crystal & symmetry & case & theory & remark & result \\
\hline
magnesia & - & Ti-H pair (Ti$_{Mg}$–H$_{i}$), lowest formation energy configuration for each q & DD-r2SCAN & not checked against measurements & relaxation volume (charge +1, Fermi level at the valence band top) 5.4 Å³; relaxation volume (charge +1, Fermi level at the conduction band bottom) 15.8 Å³; slope of the formation energy with tensile biaxial strain in the (001) plane (charge +1, Fermi level at the valence band top) -85 meV/%; slope of the formation energy with tensile strain under uniaxial stress along [110] (charge +1, Fermi level at the valence band top, minimum over orientations) -58 meV/%; slope of the formation energy with tensile strain under uniaxial stress along [110] (charge +1, Fermi level at the valence band top, maximum over orientations) -22 meV/% \\
aluminum nitride & - & Sc-N pair (Sc$_{Al}$–N$_{i}$), charge +2, C1 but nearly Cs symmetry, atom: the defect's N, with 1 N, 1 Al and 1 Sc as neighbours & r2SCAN meta-GGA & - & on-site force constant (stiffest axis, with all other atoms held) 92.1 eV/Å²; on-site force constant (middle axis, with all other atoms held) 7.87 eV/Å²; on-site force constant (softest axis, with all other atoms held) 2.68 eV/Å² \\
cubic hafnium monocarbide & Fm$\bar{3}$m, cubic & Ag atom occupying a C lattice site (Ag$_{C}$), chemical potentials bounded by the elemental phases or spontaneous vacancy formation, competing compounds not considered & RPBE on r2SCAN geometries & not checked against measurements & solution energy (Hf-rich, Ag from bulk Ag) 3.91 eV; solution energy (C-rich, Ag from bulk Ag) 5.03 eV \\
zinc-blende ZnS & - & S-site vacancy (V$_{S}$), N↑ − N↓ equivalent to 0 μB at q = 0 and 1 μB at q = -1 & HISS & from an extrapolated curve; such values missed their lab check & relaxation energy (charge -1, from the geometry of charge 0) 0.86 eV; Huang Rhys factor (charge -1, from the geometry of charge 0) 51 \\
α-cristobalite SiO2(101) with 4.9 single silanols per nm² & - & band of the antisymmetric deformation of CH3 bonded to N (12 modes per cell) at the reacting site after the step O-SiMe3* + Sn(NMe2)4 → O-Sn(NMe2)3* + SiMe3(NMe2) (earlier: SiMe3(NMe2) binds at O-H and loses NMe2 as HNMe2), 1.6 nm² cell & r2SCAN+rVV10 & such values missed their lab check in r2SCAN+rVV10; the product may have lower forms & harmonic wavenumber of the band's lowest mode 1456 cm-1; harmonic wavenumber of the band's highest mode 1509 cm-1; harmonic wavenumber (as seen by a field normal to the surface) 1488 cm-1; harmonic wavenumber (as seen by a field parallel to the surface) 1482 cm-1 \\
SiCl$_3$* → SiCl$_2$* + Cl* on the Mo/Si-terminated (110) surface of tetragonal MoSi$_2$ & - & - & r2SCAN+rVV10//rev-vdW-DF2 & not checked against measurements & reaction energy (each species adsorbed separately) -0.36 eV \\
amorphous Ga-Zn mixed oxide with a molar Ga-to-Zn ratio of 5:1 & - & O atom (bonded to 3 Ga; 2.39 Å from the defect) at an O vacancy holding two H (charge 0; as two H on metals; the missing O was bonded to 3 Ga; nearest metals Ga at 1.7 Å, Ga at 1.9 Å, Ga at 2.1 Å, Zn at 2.9 Å and Ga at 3.0 Å) & LAK on r2SCAN geometries & such values missed their lab check; a learned potential made the glass & quadrupole coupling C_Q of ¹⁷O 4.22 MHz \\
adsorbate-free 4H-SiC(11$\bar{2}$0) surface & - & C atom (in C4H12NSi; bonded to 3 H and N; one of 2 alike) of reacted SiMe3(NMe2) (split into C4H12NSi (on C and Si) and CH3 (on Si)), adsorbed at a surface density of 0.93 × 10¹⁴ per cm² & PBEsol ΔSCF on r2SCAN+rVV10 geometries & not checked against measurements; other products may be lower & core-level C 1s binding-energy shift (relative to C bonded to 3 H and N in gaseous SiMe3(NMe2)) -0.03 eV \\
Si vacancy near the SiO$_2$/4H-SiC(1$\bar{1}$00) interface & - & 2.1 Å into the 4H-SiC from interface 2, at a site bonded to 4 C, Fermi level at the VBM of 4H-SiC, against Si & HSE06 hybrid DFT & one site in one model; not checked against measurements & formation energy (charge -1) 9.50 eV; formation energy (charge -2) 12.15 eV; formation energy (charge -3) 15.33 eV \\
amorphous InGaZnO4 & - & Zn atom (bonded to 4 O; 3.92 Å from the defect) at an O vacancy (charge +2; the missing O was bonded to 1 In, 1 Ga and 2 Zn; nearest metals Zn at 2.2 Å, Zn at 2.4 Å, Ga at 2.5 Å, In at 2.6 Å and Ga at 3.5 Å) & HSE06 on r2SCAN geometries & such values missed their lab check; a learned potential made the glass & quadrupole coupling C_Q of ⁶⁷Zn -20.2 MHz \\
MoO$_2$Cl$_2$ on TiN(111) covered by a full layer of F at the positions the next N atoms would take & - & molecular adsorption, coverage 1.08 nm⁻² & r2SCAN+rVV10 & partly dissociated, with a bond stretched by over 18%; an idealized termination; at best metastable, as a reacted form is lower in r2SCAN+rVV10; a bond of the surface opens & shortest bond from adsorbate O to surface Ti 1.97 Å; shortest bond from adsorbate Mo to surface F 2.10 Å; largest change in Mo-O bond length on adsorption 0.329 Å; largest change in Mo-Cl bond length on adsorption 0.035 Å \\
clean Rh(111) & - & ordered monolayer of the alkyne C10H18 (R-C≡CH → RCC* + ½ H2, R = octyl), 1-molecule cell, 4.02 molecules/nm² & BEEF-vdW on rev-vdW-DF2 geometries & not checked against measurements & reaction energy per molecule (from the uncoated surface and the gas, negative if favourable) -1.95 eV; work function of the uncoated surface 5.35 eV \\
bare C54-TiSi2(001) & - & O atom (bonded to C and Si, and to Ti of the surface; one of 2 alike) of intact adsorbed Si(OEt)4, coverage 0.64 per nm² & r2SCAN on r2SCAN+rVV10 geometries & the thin slab distorts; the surface is metastable, as it has a lower form & Bader charge of O (ground state) -1.31 e; Bader charge of O (with the core hole, counting its charge) -0.80 e; adsorbate's gain of Bader electrons with the core hole (which overstates the charge transfer) 0.59; range of the initial-state O 1s shifts over the like atoms (highest less lowest) 0.13 eV \\
a 2-atom Al cluster on β-Si3N4(10-10) with 4.5 NH2 and 4.5 NH per nm² & - & unreacted with the surface & rev-vdW-DF2 & the same calculation in r2SCAN+rVV10 missed its lab check; may include a change of the surface itself; an atom lies within the surface & energy of the heaped or upright form less the flat-lying form 0.21 eV \\
protonolysis reaction ReCl$_5$(g) + HCOOH(g) → Re(HCOO)Cl$_4$(g) + HCl(g) & - & - & collision-limit rate theory on CCSD(T)//ωB97X-D3(BJ) & the same calculation in ωB97M-V missed its lab check on rates; no saddle was found, and the real rate may be far lower; strong spin-orbit coupling is left out & log10 of an upper bound on the rate constant in cm³ molecule⁻¹ s⁻¹ (100 °C, high-pressure limit) -9.6; log10 of an upper bound on the rate constant in cm³ molecule⁻¹ s⁻¹ (200 °C, high-pressure limit) -9.7; log10 of an upper bound on the rate constant in cm³ molecule⁻¹ s⁻¹ (300 °C, high-pressure limit) -9.8; log10 of an upper bound on the rate constant in cm³ molecule⁻¹ s⁻¹ (400 °C, high-pressure limit) -9.8 \\
bare monoclinic HfO2(-111) & - & band of the Hf-Cl stretch of Cl bonded to Hf (one mode per cell) at the reacting site after the step MoCl5 → MoCl4* + Cl*, 1.3 nm² cell & rev-vdW-DF2 & not checked against measurements; the product may have lower forms; less sure, as it couples to atoms that were held & infrared intensity (per cell, field normal to the surface) 15 km/mol \\
wurtzite GaN & P63mc & B on Ga's site next to Cd on Ga's site, charge -1, C1 symmetry, local vibrational mode: the 2nd highest of 7 & r2SCAN meta-GGA & may lie within the host's longitudinal optical band & isotope shift of the harmonic wavenumber (¹⁰B in place of ¹¹B at the defect's B) 10.1 cm-1 \\
zb-AlN:Li,P with Li on 4.17% and P on 4.17% of cation sites & - & fully relaxed Al$_{44}$Li$_2$P$_2$N$_{48}$ supercell, one special quasi-random structure & HSE06 on r2SCAN+rVV10 geometries & not checked against measurements & highest filled level relative to the wurtzite phase's (aligned at the anions) 1.28 eV; lowest empty level relative to the wurtzite phase's (aligned at the anions) -1.13 eV \\
HfO$_2$ (polar orthorhombic Pca2₁) doped with Be on 3.12% of the cation sublattice and charge-balanced by vacancies on 1.56% of O sites & - & film orientation (111), 0% biaxial strain, single quasi-random Hf$_{31}$BeO$_{63}$ supercell, lowest unconstrained path located for switching 32 formula units & HSE06 on r2SCAN+rVV10 geometries & not checked against measurements & switching barrier 45.1 meV per formula unit \\
cubic ordered Mg$_{0.125}$Zn$_{0.875}$Se & F$\bar{4}$3m, cubic & P atom occupying a Zn lattice site (P$_{Zn}$), ordered alloy, 24g site, 4 Se nearest neighbours at a mean 2.46 Å, elemental reservoirs & HSE06 hybrid DFT & not checked against measurements & formation energy with Fermi level at valence band top (charge -1) 6.20 eV \\
a-In–Ga–Zn–O with cation ratio In:Ga:Zn = 2:3:1 & - & O atom (bonded to 1 In, 1 Ga and 1 Zn at 1.94 to 2.15 Å), non-defective cell, melt-quench realization 5 & HSE06 on r2SCAN geometries & such values missed their lab check; a learned potential made the glass & quadrupole coupling C_Q of ¹⁷O 4.26 MHz \\
protonolysis reaction PtF$_5$I(g) + HI(g) → PtF$_4$I$_2$(g) + HF(g) & - & - & transition-state theory with Eckart tunneling on PW6B95-D3(BJ)//ωB97X-D3(BJ) & the same calculation in ωB97M-V missed its lab check on rates; in ωB97M-V at 300 °C it's limited by collisions, so only an upper bound; a lower saddle may exist; one step's saddle wasn't found in DFT; overstated, as the saddle lies below the reactants; strong spin-orbit coupling is left out & log10 of the rate constant in cm³ molecule⁻¹ s⁻¹ (100 °C, high-pressure limit) -9.7; log10 of the rate constant in cm³ molecule⁻¹ s⁻¹ (200 °C, high-pressure limit) -9.6; log10 of the rate constant in cm³ molecule⁻¹ s⁻¹ (300 °C, high-pressure limit) -9.6; log10 of the rate constant in cm³ molecule⁻¹ s⁻¹ (400 °C, high-pressure limit) -9.5 \\
hexagonal vanadium mononitride & P$\bar{6}$m2, hexagonal & Mn atom occupying a N lattice site (Mn$_{N}$) & RPBE on r2SCAN geometries & not checked against measurements & solution energy (against bulk Mn and N2) 6.36 eV \\
a-In–Ga–Zn–O with cation ratio In:Ga:Zn = 2:1:3 & - & Zn atom (bonded to 4 O at 1.93 to 1.99 Å), non-defective cell, melt-quench realization 4 & HSE06 on r2SCAN geometries & such values missed their lab check; a learned potential made the glass & quadrupole coupling C_Q of ⁶⁷Zn -10.1 MHz \\